Computed values

Within DFT-r2SCAN, AlVPd2 (space group P4/mmm) is found to have a crystal density of 8.595 g cm⁻³, an average nearest-neighbor distance ⟨dNN⟩ of 2.642 Å, a cell length a of 2.790 Å, a c lattice constant of 7.217 Å and a mean distance between the aluminum site and the 12 closest atoms of 2.670 Å.

Co3 Si1 (space group Pm-3m, No. 221) ((111) biaxial strain, ε = +0.75%) was studied in DFT-PBEsol, where its net magnetization equals 0.29 μ_B/atom.